[r2SCAN+rVV10] β-Si₃N₄(0001) with NH₂ and NH coverages of 6.0 and 6.0 nm⁻², band of the rock of NH2 bonded to Si (the highest in wavenumber of 3 such; one mode per cell) at the reacting site after the step N-H* + Hf(NEtMe)4 → N-Hf(NEtMe)3* + HNEtMe, 1.5 nm² supercell (remark: such values missed their lab check in r2SCAN+rVV10; the product may have lower forms): harmonic wavenumber = 925 cm-1
[PBE0-D3(BJ)] gas-phase reaction B(NHtBu)3 → B(NH2)(NHtBu)2 + Me2C=CH2 (remark: not checked against measurements): activation enthalpy at 298 K (one step) = 275.5 kJ/mol, activation entropy at 298 K and 1 bar (one step) = -8 J/(mol K)
[r2SCAN+rVV10 with HSE06 band edges] 2H-tungsten(IV) selenide, O interstitial (Oᵢ), dopant-favourable growth limit, μ_O − μ_O(elemental) = -2.5 eV (remark: a lower state may be missing; not checked against measurements): formation energy with Fermi level at valence band top (charge 0) = 2.15 eV, formation energy with Fermi level in mid gap = 2.15 eV
[RPBE//r2SCAN+rVV10] β-ZrF₄(100) slab, ligand transfer F* + Al(CH3)3 → CH3* + AlF(CH3)2, which hands CH3 to a top Zr atom (originally bonded to 6 F), surface unit cell of 1.54 nm² (remark: not checked against measurements): adsorption energy before reaction (negative if bound) = -0.07 eV, reaction energy (from the separated reactants to the separated products) = 0.45 eV, reaction energy (from the separated reactants to the adsorbed products, before desorption) = -0.22 eV, desorption energy of the gaseous product = 0.67 eV